Calculated properties

NaBa3CaB3N6 in R-3m / HSE06 / average volume per atom: 16.7 A^3/atom
NbNi2Te3 in P2_1/m / r2SCAN+rVV10 / incompressibility: 38 GPa
Y4CoAu3Pb4 in P-43m / r²SCAN / magnetization M: 0.14 μ_B/atom
Ca4PrTb3Al4Te16 in P1 / r2SCAN+rVV10 / formation energy: -1.32 eV/atom
TlTi2CO2 in P6_3/mmc, (0001) facet / r²SCAN / workfunction: 2.69 eV
Al2O3 (alumina) in P6_3/mmc / HSE06 / theoretical VBM–CBM gap: 6.23 eV [measured: Al2O3 (phase not stated): band gap 9.0 eV (bulk)]
Cu2ZnGeTe2S2 in P1 / r2SCAN+rVV10 / theoretical minimum direct band gap: 0.56 eV
Mg7Zn8AlOF31 in Cm / HSE06 / theoretical minimum direct band gap: 4.95 eV
LaB3C3 in Pm-3n / r²SCAN / average volume per atom: 8.5 A^3/atom
CsErO2 in P63/mmc / r²SCAN / formation energy: -2.94 eV/atom
Nb3V in Fm-3m, (310) facet / r2SCAN+rVV10 / workfunction: 3.80 eV
Ni2RhPt in P4/mmm, interstitial H / r²SCAN / H binding energy (one added atom): 0.00 eV / excess volume of the cell with one added H atom over the pristine cell: 2.0 Å^3 / ΔM_tot of the cell on adding one H atom: -0.73 μB / decrease in total magnetic moment on adding one H atom: 0.73 μB
TaNb11Si11B in Cm, (110) surface / r²SCAN / surface energy σ: 1.63 J m⁻²
Li4Mn2TiSnO8 in P222_1 / r2SCAN+U / highest magnetic moment on any atom: 4.19 μB / μ_0M_s: 0.00 T / FM stabilisation energy against the most favourable competing order: -32 meV per magnetic atom
SrLa8Zr7N16 in P-1 / r²SCAN / average volume per atom: 15.0 A^3/atom
Ba4GeTe2 in I-42d, (301) facet / r2SCAN+rVV10 / surface energy σ: 0.62 J m⁻²
BaGdO2F in Imma / r2SCAN+U ΔSCF, scaled to measurement / estimated lowest 4f→5d absorption energy of Ce³⁺: 2.90 eV
PtInSn in F-43m / r²SCAN / density ρ: 10.72 g/cm^3 / energy relative to competing phases: -8 meV/atom / crystal binding energy relative to isolated atoms: 4.34 eV/atom / total DOS at the Fermi energy: 0.30 per eV per atom
ScTi2N3 in C2/m / r²SCAN / density ρ: 5.05 g/cm^3 / energy relative to competing phases: 8 meV/atom / crystal binding energy relative to isolated atoms: 6.64 eV/atom / total DOS at the Fermi energy: 0.36 per eV per atom
Sc7TiAs8 in Fm-3m / r²SCAN / magnetization M: 0.00 μ_B/atom
Rb3Sc8S12 in P2/m / r²SCAN / density ρ: 3.16 g/cm^3 / crystal binding energy relative to isolated atoms: 5.11 eV/atom / total DOS at the Fermi energy: 0.297 per eV per atom
Li2Ni3O2F4 in C2/m / r2SCAN+U / average volume per atom: 9.8 A^3/atom
In18GeSb6S35 in Pm, (011) facet / r²SCAN (remark: perhaps lowered by a distortion) / surface energy σ: 0.24 J m⁻²
Sr3GaO in Imma / r²SCAN / highest magnetic moment on any atom: 0.21 μB / μ_0M_s: 0.00 T / magnitude of the spin polarization at the Fermi level: 0.00 % / FM stabilisation energy against the most favourable competing order: -21 meV per magnetic atom
Ca7WO7 in P4/nmm / r²SCAN / formation energy: -2.92 eV/atom
NiGe2 (nickel digermanide) in Cmce, (311) facet, no spin / r²SCAN / workfunction: 4.69 eV
PrRhSi in P4/nmm / r²SCAN / average volume per atom: 21.2 A^3/atom
CuPdVO6 in P2_1/m, neutral Vac_{O}, O-rich / r²SCAN / formation enthalpy: 0.01 eV
AuPaN2 in R-3m / HSE06 / theoretical minimum direct band gap: 2.78 eV / bandgap calculated with spin–orbit coupling (SOC): 2.30 eV
GeS (germanium monosulfide) in P3m1 / r2SCAN+rVV10 / shear modulus: 15 GPa / elastic modulus (E): 37 GPa
MoBe12 in I4/mmm, (110) facet / r²SCAN / surface energy σ: 2.50 J m⁻²
Ti4MoSi4 in P41212 / r²SCAN / magnetization M: 0.00 μ_B/atom